First-principles data

[r2SCAN+rVV10//rev-vdW-DF2] reaction Sc(N(CH3)2)3* → Sc(CH3NCH2)(N(CH3)2)2* + H* on Al/Sc-terminated Al3Sc(111) precovered with 6.9 CH3 per nm², in-plane cell area 2.03 nm² (remark: the same calculation in rev-vdW-DF2 missed its lab check on clean surfaces' barriers): activation energy from the adsorbed reactant = 1.39 eV, transition-state energy referenced to the vapour-phase reactant = 0.09 eV
[r2SCAN with HSE06 band edges] HfZrO4 (P21), Pt_i center, ordered alloy, chemical potentials referenced to the elemental phases (remark: a lower state may be missing; not checked against measurements): formation energy with the Fermi level at midgap = 6.27 eV, preferred defect charge q with the electron chemical potential at mid-gap = 2 e
[hybrid DFT (HSE06)] wurtzite-type GaN with zinc substituted on 37.5% and molybdenum on 12.5% of the cation sites, zero pressure, one Ga24Zn18Mo6N48 SQS (remark: not checked against measurements; only r2SCAN+rVV10 found the lowest electronic state): cell length a = 3.259 Å, c-axis lattice constant = 5.254 Å
[optB88-vdW on rev-vdW-DF2 geometries] unfunctionalized NiAl(110), ordered monolayer of the alkyne C10H18 (R-C≡CH → RCC* + ½ H2, R = octyl) (remark: not checked against measurements; a small difference, which magnifies errors): differential reaction energy per molecule from 3.46 to 4.33 molecules/nm² (negative = favorable) = -2.8 eV
[HISS] O_i point defect near the interface of a-Al2O3 on a-In3GaZn2O8, d = 2.3 Å from interface 1 into the a-Al2O3, bonded to 2 O (charge +2), bonded to 1 Al, 1 In and 1 Zn (charge -2) (remark: one site in one model; the defect moves or rebonds away from this site; not converged with the cell's size; its depth differs with its charge; the same calculation in HSE06 missed its lab check): effective correlation energy U_eff at charge state +1 = 0.59 eV
[r2SCAN+rVV10] layered hexagonal (held flat) AlN with Zr on 6.25% of the cation sites and compensating vacancies on 2.08% of the cation sites, clamped to the wurtzite phase's (0001) plane at -3% biaxial strain, one quasi-random Al44Zr3N48 cell: ECN of Al = 3.2, average bond length lav of Al = 1.771 Å, ECN of Zr = 3.8, average bond length lav of Zr = 1.980 Å, ECN of N = 3.1, average bond length lav of N = 1.780 Å
[DFT (r2SCAN)] wurtzite-type Al0.67Sc0.33N with calcium substituted on 8.33% and titanium on 8.33% of the cation sites, zero pressure, one Al24Sc16Ti4Ca4N48 SQS: ε⊥^S (static, E ⊥ c) = 10.54, static dielectric constant parallel to c at constant strain, ε∥^S = 15.09
[LAK on r2SCAN geometries] amorphous In-Ga oxide (In:Ga = 1:2), O atom (bonded to 1 In and 2 Ga; 2.21 Å from the defect) at interstitial H (charge +1; as a hydroxyl; nearest metals Ga at 2.3 Å, Ga at 2.4 Å, In at 2.8 Å, Ga at 3.0 Å and Ga at 3.0 Å) (remark: such values missed their lab check; a learned potential made the glass): C_Q (e²qQ/h) of ¹⁷O = 4.55 MHz